Task: estimate the HSE06-D3(BJ)//r2SCAN+rVV10 result for the etch step (*O)3Si(OH) + HCl(g) → (*O)2SiCl(OH) + *OH (HCl breaking the Si-O back bond) on amorphous SiO2 slab with an areal density of 4.1 OH per nm² (reactant-state bonds at one Si centre: r(Si–O) = 1.60/1.63/1.64/1.64 Å, cell area = 1.45 nm²) (remark: r2SCAN+rVV10 missed its lab check on barriers; one patch of a glass that a learned potential made; one site of one small amorphous model; the surface is metastable, as it has a lower form).
Answer: activation barrier (from the adsorbed state) 1.41 eV, transition-state energy (relative to the separated reactants) 1.03 eV and reverse barrier 1.56 eV

Q: What does RPBE//r2SCAN+rVV10 give for the reaction CH3* + H* → CH4(g) (recombinative desorption) at two neighbouring rebonded atoms at a step's foot (Si-CH3 and Si-H) on otherwise uncovered (2×1) Si(001) with SB steps in the rebonded configuration (4.73 nm² supercell) (remark: r2SCAN+rVV10 missed its lab check on barriers; a structure isn't fully relaxed; its electronic state is in doubt; the steps were kept buckled, though a level form with spins is lower in some methods)?
A: The activation barrier is 2.88 eV.

Q: What does rev-vdW-DF2//r2SCAN+rVV10 give for the reaction N-H* + RuCpEt(CO)2 → N-RuEt(CO)2* + CpH (RuCpEt(CO)2 = dicarbonyl(cyclopentadienyl)(ethyl)ruthenium) on amorphous Si3N4 with 4.3 NH2 and 4.3 NH per nm² (1.16 nm² cell) (remark: r2SCAN+rVV10 missed its lab check on barriers; a higher saddle may lie on the way; its edge-sharing tetrahedra may be unusually reactive; one patch of a glass that a learned potential made; the slab has a lower form)?
A: The activation barrier (from the adsorbed state) is 1.59 eV and the transition-state energy (relative to the separated reactants) is 0.88 eV.

Task: estimate the ωB97M-V//r2SCAN+rVV10 with a CCSD(T) cluster correction result for the reaction Cl* + H* → HCl(g) (recombinative desorption) at the two atoms of one dimer (Ge-Cl and Ge-H) on hydrogen-passivated (2×1) reconstruction of the silicon (001) surface, outside the reaction site (2.36 nm² supercell) (remark: r2SCAN+rVV10 missed its lab check on barriers; no saddle was found).
Answer: activation barrier 2.19 eV